formula & space group & functional & direct absorption onset at α = 1 μm⁻¹ [eV] & computed E$_{onset}$ − E$_g$ [eV] & direct absorption onset at α = 10 μm⁻¹ [eV] & direct absorption coefficient at 589 nm [per μm] & limiting efficiency of a 0.5-micrometre-thick solar cell based on the direct absorption spectrum [%] \\
\hline
NaGdO$_2$ & I4$_1$/amd, no. 141 & r²SCAN shifted to the HSE06 gap & 5.52 & 0.11 & 6.02 & 0.00 & 0.0 \\